DFT (r2SCAN) predicts that a freestanding 1.75-nm-thick (100)-oriented thin film of cobalt monosilicide in P2<sub>1</sub>3, No. 198 (32 atomic layers, both faces Co/Si-terminated and cut 0.87 Å above the next Co/Si layer, with 5.2 H atoms/nm² adsorbed in an ordered layer on the top face, 300 K, current along the more conductive in-plane <100> axis, by projection on atomic spheres) (remark: magnetic here, unlike the bulk, perhaps spuriously; functionals differ widely on its moments) has a fraction of the ballistic conductance carried by layer 24 from the top (Co) of 6.1 %, a fraction of the ballistic conductance carried by layer 25 from the top (Co) of 6.4 %, a fraction of the ballistic conductance carried by layer 26 from the top (Si) of 0.5 %, a fraction of the ballistic conductance carried by layer 27 from the top (Si) of 0.4 %, a fraction of the ballistic conductance carried by layer 28 from the top (Co) of 5.9 % and a fraction of the ballistic conductance carried by layer 29 from the top (Co) of 11.2 %.
DFT (r2SCAN) gives a freestanding 1.83-nm-thick (112)-oriented thin film of titanium trialuminide in I4/mmm, No. 139 (D022 structure, 8 atomic layers, 300 K, current along [11-1], by projection on atomic spheres) (remark: magnetic here, unlike the bulk, perhaps spuriously; functionals differ widely on its moments) a G<sub>layer</sub>/G<sub>total</sub> (ballistic, layer 7 from the top, Al/Ti) of 11.4 % and a G<sub>layer</sub>/G<sub>total</sub> (ballistic, layer 8 from the top, Al/Ti) of 16.5 %.
DFT (r2SCAN) gives a freestanding 4.88-nm-thick (100)-oriented thin film of AlPt in P2<sub>1</sub>3, No. 198 (40 atomic layers, both faces Al/Pt-terminated and cut 0.92 Å above the next Al/Pt layer, 300 K, current along the more conductive in-plane <100> axis, by projection on atomic spheres) a G<sub>layer</sub>/G<sub>total</sub> (ballistic, layer 25 from the top, Al/Pt) of 2.1 %, a G<sub>layer</sub>/G<sub>total</sub> (ballistic, layer 26 from the top, Al/Pt) of 2.3 %, a G<sub>layer</sub>/G<sub>total</sub> (ballistic, layer 27 from the top, Al/Pt) of 2.1 %, a G<sub>layer</sub>/G<sub>total</sub> (ballistic, layer 28 from the top, Al/Pt) of 2.1 %, a G<sub>layer</sub>/G<sub>total</sub> (ballistic, layer 29 from the top, Al/Pt) of 2.0 % and a G<sub>layer</sub>/G<sub>total</sub> (ballistic, layer 30 from the top, Al/Pt) of 2.1 %.
DFT (PBEsol) predicts that a free-standing 1.87 nm thick (111) film of CoAl in Pm-3m (23 atomic layers, both faces Al-terminated, 300 K, current along [10-1], by projection on atomic spheres) has a fraction of the ballistic conductance carried by layer 11 from the top (Al) of 0.2 %.
DFT (r2SCAN) gives a freestanding 0.75-nm-thick (101)-oriented thin film of copper dialuminide in I4/mcm, No. 140 (12 atomic layers, both faces Al-terminated and cut 0.34 Å above the next Cu layer, with 4.3 O atoms/nm² adsorbed in an ordered layer on the top face, 300 K, current along [1-1-1], by projection on atomic spheres) a fraction of the ballistic conductance carried by layer 6 from the top (Al) of 6.0 %, a fraction of the ballistic conductance carried by layer 7 from the top (Al) of 6.0 %, a fraction of the ballistic conductance carried by layer 8 from the top (Cu) of 13.9 %, a fraction of the ballistic conductance carried by layer 9 from the top (Al) of 5.3 %, a fraction of the ballistic conductance carried by layer 10 from the top (Al) of 4.5 % and a fraction of the ballistic conductance carried by layer 11 from the top (Cu) of 13.1 %.
DFT (r2SCAN) gives a freestanding 1.94-nm-thick (001)-oriented thin film of zirconium trialuminide in I4/mmm, No. 139 (D023 structure, 13 atomic layers, both faces Al-terminated and cut 2.14 Å above the next Al/Zr layer, 300 K, current along [010], by projection on atomic spheres) a fraction of the ballistic conductance carried by layer 7 from the top (Al) of 2.9 %.
DFT (r2SCAN) predicts that a free-standing 2.95 nm thick (001) film of NbAs in I41md (20 atomic layers, unlike faces with the top one Nb-terminated, with 8.3 N atoms/nm² adsorbed in an ordered layer on the top face, 300 K, current along the less conductive in-plane <100> axis, by projection on atomic spheres) has a fraction of the ballistic conductance carried by layer 6 from the top (As) of 1.2 %, a fraction of the ballistic conductance carried by layer 7 from the top (Nb) of 7.0 %, a fraction of the ballistic conductance carried by layer 8 from the top (As) of 0.7 %, a fraction of the ballistic conductance carried by layer 9 from the top (Nb) of 4.2 %, a fraction of the ballistic conductance carried by layer 10 from the top (As) of 0.7 % and a fraction of the ballistic conductance carried by layer 11 from the top (Nb) of 4.7 %.
DFT (r2SCAN) gives a free-standing 2.98 nm thick (001) film of TiSi2 in Fddd (with a the shortest axis and c the longest, 14 atomic layers, with 5.1 N atoms/nm² adsorbed in an ordered layer on the top face, 300 K, current along [1-10], by projection on atomic spheres) (remark: magnetic here, unlike the bulk, perhaps spuriously; functionals differ widely on its moments) a fraction of the ballistic conductance carried by the adsorbed N atoms of 0.7 %, a G<sub>layer</sub>/G<sub>total</sub> (ballistic, layer 1 from the top, Ti/Si) of 8.9 %, a G<sub>layer</sub>/G<sub>total</sub> (ballistic, layer 2 from the top, Ti/Si) of 7.2 %, a G<sub>layer</sub>/G<sub>total</sub> (ballistic, layer 3 from the top, Ti/Si) of 6.5 %, a G<sub>layer</sub>/G<sub>total</sub> (ballistic, layer 4 from the top, Ti/Si) of 6.8 % and a G<sub>layer</sub>/G<sub>total</sub> (ballistic, layer 5 from the top, Ti/Si) of 6.9 %.